Simulation summary

compound & space group & case & experiment & functional & result \\
\hline
orthorhombic Al2Cu3Zn & Imma & -3.6% biaxial strain in the (001) plane & - & r²SCAN & volume 12.1 Å^3/atom \\
hexagonal zirconium disulfide & P6_3mc & +1% biaxial strain in the (0001) plane & ZrS2 (P-3m1): band gap = 1.68 eV (n-type) & rev-vdW-DF2 & calculated VBM–CBM gap 0.90 eV \\